With a collision-limit estimate on ωB97M-V//PBE0-D3(BJ) with Lindemann falloff, we obtain for the gas-phase reaction PtO → Pt + O (remark: not checked against measurements; spin-orbit coupling is treated only roughly; a ground state's spin is unsure) a log10 of an upper bound on the rate constant in s⁻¹ (300 °C, in 100 Pa of N2) of -22.4.
With r2SCAN meta-GGA, we obtain for a nearest-neighbor Al(Si)–Cu(i) pair in elemental silicon (Si) (charge state 0) (remark: such values missed their lab check; one k-point can split like atoms by about 0.3 eV; the frozen core may make Si's shifts 10 to 20% too large) an initial-state Si 2p binding-energy shift from the perfect crystal (mean over 3 atoms 2.3 Å from the defect's centre) of -0.26 eV, an initial-state Si 2p binding-energy shift from the perfect crystal (mean over 3 atoms 3.2 Å from the defect's centre) of 0.18 eV, an initial-state Si 2p binding-energy shift from the perfect crystal (one atom 3.6 Å from the defect's centre) of -0.44 eV, an initial-state Si 2p binding-energy shift from the perfect crystal (mean over 3 atoms 3.7 Å from the defect's centre) of 0.19 eV, an initial-state Si 2p binding-energy shift from the perfect crystal (one atom 4.0 Å from the defect's centre) of -0.03 eV and an initial-state Si 2p binding-energy shift from the perfect crystal (mean over 3 atoms 4.8 Å from the defect's centre) of -0.07 eV.
Calculations on the reaction Mo(CO)6 → Mo(CO)5* + CO* at a full inhibitor layer of acetic acid (bound by AcOH → C2H3O2* + ½ H2; 7.4 per nm²) on bare W(110) surface (A = 1.48 nm² per cell) with optB88-vdW//r²SCAN+rVV10 (remark: not checked against measurements; a structure isn't fully relaxed; from a constrained structure, not a true saddle; the inhibitors move aside, over an unknown barrier) yield a transition-state energy (relative to the separated reactants) of 5.85 eV, an activation barrier (from the adsorbed state) of 6.33 eV and a shift of the transition-state energy by the inhibitor (inhibited less uninhibited surface, each at its best site) of 10.35 eV.
With HSE06+rVV10 on r²SCAN+rVV10 geometries, we obtain for one Rh atom on free-standing monolayer 1T-HfS2 with two S vacancies, one in each face and as close as they can be (remark: not checked against measurements; leaving the opening costs more) a barrier to pass through the sheet from where it lands of 1.79 eV.
With rev-vdW-DF2, we obtain for the band of the Ga-O stretch of OH bonded to Ga (mixed with the bend of OH bonded to two Zn; the lower in wavenumber of 2 such; one mode per cell) on amorphous InGaZnO4 surface carrying 6.9 × 10¹⁴ OH/cm² (in-plane cell area of 1.2 nm²) (remark: one small patch, and a learned potential made the glass) a mean length of the stretching bonds of 1.840 Å.
With ωB97M-V/C-PCM//B3LYP-D4, we obtain for the aqueous cleavage of the Si-N bond of Si(NH2)2-NH in the ring Si(NH2)2NH(SiH2NH) (a cluster model of silicon nitride) by water (competing associative path, not the lowest found, 3 extra explicit waters, pure water) (remark: this method missed its lab check; ωB97M-V's Si-N barriers are far below those from measured etch rates) a Gibbs energy barrier at 25 °C (largest rise from the reactants or any minimum reached first) of 81.7 kJ/mol.
With r²SCAN ΔSCF on r²SCAN+rVV10 geometries, we obtain for a surface Si atom (bonded to 3 Ge, and to Cl of the adsorbate; 0.5 Å below the adsorbate-free surface's top heavy atom) beside reacted HCl (split into Cl (on Si) and H (on Ge)) on Si0.5Ge0.5(100)-p(2×2) (clean, asymmetric-dimer model) (areal coverage of 0.82 per square nanometer) (remark: one random arrangement of the alloy; other products may be lower) a core-level Si 2p3/2 binding energy (from the vacuum level of the adsorbate-free surface, calibrated to one measured line) of 104.99 eV, a core-level Si 2p3/2 binding-energy shift (relative to the substrate's own line) of 0.78 eV, an initial-state part of the Si 2p3/2 shift (relative to the substrate's own line) of 0.60 eV and a final-state (screening) part of the Si 2p3/2 shift (relative to the substrate's own line) of 0.18 eV.
Calculations on the gas-phase reaction e + (MgBr2)2 → e + MgBr2⁺ + MgBr2⁻ with B2GP-PLYP-D3(BJ)//ωB97X-D3(BJ) (remark: not checked against measurements) yield a thermochemical threshold energy at 0 K of 10.97 eV.
Calculations on the gas-phase dissociation Rh(MeCp)2⁺ → Rh(MeCp) + MeCp⁺ with ωB97M-V//ωB97X-D3(BJ) (remark: not checked against measurements; a ground state's spin is unsure) yield a dissociation energy at 0 K of 7.09 eV.
With DFT (PBEsol), we obtain for SrCeO3 with the perovskite structure (SG Pnma, σ_ij = 0, pseudocubic a ≤ b ≤ c) (remark: the same calculation in PBEsol on the r2SCAN+rVV10 structure missed its lab check) an optical permittivity along a of 5.19, an optical permittivity along b of 5.29 and an optical permittivity along c of 5.29.
Calculations on tetragonal (P42/nmc) HfO2 with Y on 3.12% of the cation sites, Sc on 3.12% of the cation sites and compensating vacancies on 1.56% of the O sites (stress-free, one quasi-random Hf30YScO63 cell) with r²SCAN+rVV10 (remark: the tetragonal cell is distorted, and is tetragonal only on average) yield a density of 10.154 g/cm³ and an effective polar phonon frequency of 220 cm-1.
Calculations on an O atom (bonded to 1 In, 2 Ga and 1 Zn; 3.29 Å from the defect) at interstitial H (charge -1; as a hydroxyl; nearest metals Ga at 2.6 Å, In at 2.6 Å, Ga at 2.6 Å, In at 2.7 Å and Ga at 3.1 Å) in amorphous mixed oxide of indium, gallium and zinc in the atomic proportions 2:2:1 with HSE06 on r²SCAN geometries (remark: such values missed their lab check; a learned potential made the glass; it may ionize in a larger cell; metals trap two of the electrons, and in HSE06 such forms are almost never as stable as charge +1) yield a quadrupole coupling C_Q of ¹⁷O of 3.85 MHz.